We ran PET-MAD-S 1.6 (machine-learned potential) on NbSi2CGe2 (space group P3m1) and found that its formation energy from the elements is 0.30 eV per atom.
When MgCd2S3 (space group I-4m2) is calculated with PBE, the formation energy from the elements is -0.89 eV per atom.
We ran PBEsol on Au4In (space group P-6m2) and found that its formation energy from the elements is 0.02 eV per atom.
We ran LDA on GeS (space group P63mc) and found that its formation energy from the elements is -0.18 eV per atom. Experiment gives GeS (Pnma) a formation enthalpy of -69 kJ/mol (298 K).
When TiTa2NbO8 (space group Cmm2) is calculated with WC (remark: doubtful: it includes the strain energy of another functional's geometry), the formation energy from the elements is -2.78 eV per atom.
When NbMnC (space group Pnc2) is calculated with SevenNet-0 (machine-learned potential), the formation energy from the elements is -0.13 eV per atom.
We ran LDA on B31 NiSi and found that its formation energy from the elements is -0.62 eV per atom. As measured, it has a formation enthalpy of -85.3 kJ/mol, or -0.442 eV/atom (298 K).
When ordered CdSe0.5Te0.5 (space group R-3m) is calculated with PW91 (remark: doubtful: it includes the strain energy of another functional's geometry), the formation energy from the elements is -0.37 eV per atom.